amorphous Ta2O5 with 4.7×10¹⁴ OH/cm², tris(acetylacetonato)ruthenium adsorbed, 1.27 nm² supercell, gas pressure 10 Pa; transition-state theory on r²SCAN+rVV10 (remark: not checked against measurements; crowded by its periodic images; one patch of a glass that a learned potential made; the slab has a lower form); log10 of the equilibrium fractional coverage by the intact molecule, ignoring reactions (250 °C) -0.3